First-principles data

crystal  symmetry  system  method  result
monoclinic lithium sulphate  -  at 300 kelvin  DFT-r2SCAN  lattice thermal conductivity along the a axis 4.6 W/m-K; lattice thermal conductivity along [010] 6.5 W/m-K; phonon thermal conductivity parallel to c 4.8 W/m-K
CsRbFe2I8  C2/m  -  r2SCAN+U+rVV10  Fe-site μ$_{spin}$ magnitude (incl. SOC) 3.81 μ_B
P3121 GeO2(10-11) on P3221 SiO2(01-11)  -  -  r2SCAN+rVV10  ideal work of separation (W$_{sep}$) 2.20 J m⁻²; potential step due to the interface dipole 0.19 eV
Cs$_{4}$Ce$_{3}$YS$_{8}$  R$\bar{3}$m  -  r2SCAN+rVV10 shifted to the HSE06 gap  ordinary index n$_{o}$ at 589 nm (E ⊥ c) 2.09; c-axis refractive index at 589 nm 2.02
Fe(O2)F2  P-1  -  r2SCAN+U+rVV10 shifted to the HSE06 gap  index of refraction at 30° to the a-axis for a wavelength of 589 nm 1.47; 589 nm refractive index for polarization 62° off the c-axis 1.48; 589 nm refractive index for polarization 29° off the c-axis 1.68
LaCoZn$_{2}$Ga  P4/mmm  -  r2SCAN + SOC  MAE density -0.050 MJ/m³; magnetic anisotropy energy (MAE) -0.030 meV per magnetic atom
Zn$_{3}$Fe$_{4}$Mo$_{6}$O$_{24}$  P$\bar{1}$  -  DFT-r2SCAN  Curie point temperature 59 K; magnetic ordering temperature in the mean-field approximation 243 K; Curie-Weiss temperature θ$_{CW}$ -18 K; energy width of the spin-wave spectrum 191 meV; spin wave stiffness D 25 meV Å²; exchange stiffness constant A$_{ex}$ 0.28 pJ/m
Ca$_{3}$PtZn$_{3}$  C2/m  -  DFT-r2SCAN  zz component of the Pt electric-field-gradient tensor in its principal axis system -12.5 ×10²¹ V/m²; asymmetry parameter of the electric field gradient at Pt 0.29
BiOBr on In2Se3-tet  -  -  HSE06 with a spin-orbit shift  calculated E$_{g}$(In$_{2}$Se$_{3}$-tet) 1.504 eV; calculated E$_{g}$(BiOBr) 3.008 eV
MnPd$_{3}$Pt$_{2}$  Cmmm  -  DFT-r2SCAN  zz component of the Pt electric-field-gradient tensor in its principal axis system 1.21 ×10²¹ V/m²; asymmetry parameter of the electric field gradient at Pt 0.26
MnTaTe$_{4}$  P2/m  -  r2SCAN + SOC  MAE density 0.54 MJ/m³; magnetic anisotropy energy (MAE) 0.56 meV per magnetic atom; magnetocrystalline anisotropy field μ₀H_A 4.8 T; magnetic hardness parameter κ 2.93; BH_max limit 16 kJ/m³
Cu$_{3}$Ga$_{3}$SiSe$_{8}$  P$\bar{4}$  -  DFT-r2SCAN  polaron-renormalized hole effective mass 1.0 m_0
beta-ferrous selenide  P4/nmm  (001) surface, Se termination above 2 Fe, from the bulk band edges  DFT-HSE06  surface electron affinity (EA) 3.6 eV
Ba$_{2}$Ni  C2/m  -  r2SCAN+rVV10  Ba 5p orbital occupancy per atom 6.0; mean energy of the filled barium 5p states measured from the Fermi level -14.35 eV; Ni 3d orbital occupancy per atom 9.1; mean energy of the filled nickel 3d states measured from the Fermi level -1.73 eV
NiAgAu$_{2}$  P4/mmm  recoil-free γ-ray resonance absorption by gold-197  DFT-r2SCAN  Au Mössbauer ΔE$_{Q}$ 0.40 mm/s; zz component of the Au electric-field-gradient tensor in its principal axis system 3.78 ×10²¹ V/m²; asymmetry parameter of the electric field gradient at Au 0.00
tungstenite (tungsten disulphide)  P6$_{3}$/mmc  H interstitial neighboring a Ta atom occupying a W lattice site  DFT-HSE06  binding energy for E$_{F}$ at the CBM (positive means attraction) -0.08 eV